Task: estimate the r²SCAN result for the (10-1) surface of MgHf5N6 (C2/m) (ending in MgHf5N6 over MgHf5N6).
Answer: surface formation energy 1.6 J m⁻²

Task: estimate the r2SCAN with HSE06 band edges result for an indium-on-cadmium substitution in monoclinic Ca9CdO10 (#12) (in the growth that favours it most).
Answer: defect formation energy E^f for a mid-gap Fermi level -0.02 eV

Q: What does r2SCAN+U give for the (001) surface plane of orthorhombic NiFeO(PO4) (#62) (outermost layer 2 O, subsurface Fe, from the bulk band edges)?
A: The ionization potential is 7.0 eV.

Task: estimate the DD-RSH-CAM result for a magnesium-on-gallium substitution in tetragonal Ga2SiSe (#122).
Answer: (0/1-) acceptor level above the valence band 0.61 eV and (0/1-) acceptor level below the conduction band 1.22 eV